Calculated properties

Within CCSD(T)//PBE0-D3(BJ), the gas-phase reaction InMe2(OAc) → InMe2 + OAc (remark: not checked against measurements; the program warned about an electronic state) is found to have a bond dissociation enthalpy at 298 K of 452.9 kJ/mol.
Within CCSD(T)//PBE0-D3(BJ), the gas-phase reaction Cu(mmp) → Cu + mmp (mmp: 1-methoxy-2-methyl-2-propoxo) (remark: not checked against measurements; the program warned about an electronic state) is found to have a bond dissociation enthalpy at 298 K of 309.7 kJ/mol.